DFT results

* WVSSe2Te in P3m1: DFT (LDA) net magnetic moment μ 0.1 Bohr magnetons per atom
* CaCrBr6 in R-3: DFT-r2SCAN formation energy from the elements -1.4 eV/atom
* Pb2Nd2ZnW2O12 in R-3: MACE-MPA-0+D3(BJ) (machine-learned potential) (remark: without LO-TO splitting) highest Γ-point phonon frequency 788 cm^-1
* tetragonal FePd2Ga in P4/mmm: DFT-r2SCAN formation energy from the elements -0.3 eV/atom
* monoclinic Cd3Se2S in Pm: DFT-PBEsol harmonic mean of the directional hole effective masses 0.200 m_0
* VSn2PtS8 in P-3m1: r²SCAN+SOC net magnetic moment μ 0.1 Bohr magnetons per atom
* Hf2PtNiSi4 in Pm: DFT-r2SCAN theoretical band-gap energy 0.0 eV
* cubic Y3FeSn in Pm-3m: DFT-PBEsol DOS within ~0.2 eV of E_F 0.792 states/eV per atom
* rhombohedral Ag2Se3 in R-3m: RPA@r²SCAN formation energy from the elements 0.1 eV/atom
* hexagonal KBaSb in P-62m: PET-OMat-S (machine-learned potential) c44 13.62 GPa, Hill-averaged Poisson ratio 0.263, aggregate compressional wave velocity V_P 3.097 km/s, transverse elastic wave velocity in the polycrystal 1.757 km/s, Debye temperature derived from elastic moduli 167.6 K
* monoclinic Ta2W5 in C2/m, +2% biaxial strain in the (001) plane: DFT-r2SCAN DOS within ~0.2 eV of E_F 0.391 states/eV per atom, E_strained − E_unstrained 18.97 meV atom⁻¹, avg. in-plane stress (+ = tension) 9.138 GPa
* triclinic Cs2NaLi2Br5 in P1, Cm order: PET-OMat-S (machine-learned potential) total-energy difference E − E(ordered C2/m) 41.26 meV atom⁻¹
* In2Al6As7P in P3m1: SCAN+rVV10 conduction-band effective mass 0.32 m_0
* rhombohedral HgMgS2 in R3m: GW (G0W0 from PBEsol) theoretical min. direct gap 1.456 eV
* tetragonal LiAg2TaSe4 in I-4: PET-MAD-S 1.6 (machine-learned potential) mean atomic volume 26 Å³/atom
* tetragonal TiMnIrRu in P4/nmm: HSE03 DOS within ~0.4 eV of E_F 0.431 states/eV per atom, spin polarisation near the Fermi level 53.07 %, maximum spin magnetic moment on a single atom 4.173 μ_B
* lakargiite (calcium zirconate): DFT-r2SCAN Debye temperature derived from elastic moduli 636.3 K
* BiSbP2Te6 in Cm, -4.5% biaxial strain in the (100) plane: r²SCAN+D3(BJ) mean atomic volume 29 Å³/atom
* SrZn2Sb2 in P-3m1, +2.4% uniaxial strain along [1-100]: r²SCAN+rVV10 DOS within ~0.2 eV of E_F 0.032 states/eV per atom
* RuPdAs in F-43m, on the lattice of RuPdP: DFT-r2SCAN average distance from each atom to its closest neighbor 2.407 Å, ⟨d_NN⟩ (As site, 8-fold coordination) 2.407 Å
* tetragonal strontium hafnate: PET-OMAD-S (machine-learned potential) mean atomic volume 13 Å³/atom
* tetragonal Cs3MnO4 in I-42m: DFT-HSE06 (remark: doubtful) harmonic mean of the directional hole effective masses 3.213 m_0
* TiS in P63/mmc: DFT-PBEsol DOS within ~0.2 eV of E_F 0.571 states/eV per atom, mean magnitude of the group velocity on the Fermi surface 2.772 10⁵ m/s, VRH shear modulus G 105.1 GPa, Young's modulus (Voigt–Reuss–Hill average) 257.2 GPa, c11 226.5 GPa, c12 98.26 GPa
* rhombohedral VS2H in R3m, +2% uniaxial strain along [1-100]: CHGNet 0.3.0+D3(BJ) (machine-learned potential) (remark: doubtful: it relaxed to a cell whose proportions differ from the given one's by over 8%) mean atomic volume 12 Å³/atom
* orthorhombic YCu3Al2 in Cmmm: DFT-PBEsol formation energy from the elements -0.4 eV/atom
* orthorhombic Ni5Al6 in Immm, +1% biaxial strain in the (001) plane: PET-OMat-S (machine-learned potential) mean atomic volume 13 Å³/atom
* monoclinic Ti2Si2O7 in C2/m, +1.5% uniaxial strain along [010]: DFT-PBEsol mean atomic volume 11 Å³/atom
* rhombohedral InSc2Al4N7 in R3m, -1% biaxial strain in the (0001) plane: DFT-r2SCAN conduction-band effective mass 0.45 m_0
* trigonal TaMoN2 in P-3m1: MACE-MPA-0 (machine-learned potential) mean atomic volume 11 Å³/atom
* sulvanite copper niobium sulfide: G0W0+BSE lowest direct exciton binding energy 0.454 eV, lowest bright exciton energy 2.979 eV, refractive index at 589 nm including excitonic effects 2.846
* B4NAsSb2 in P3m1: PET-OMat-S (machine-learned potential) formation energy from the elements 0.6 eV/atom
* trigonal Mn2RuC6N6 in P-31m: DFT-PBEsol (remark: doubtful) conduction-band effective mass 1.83 m_0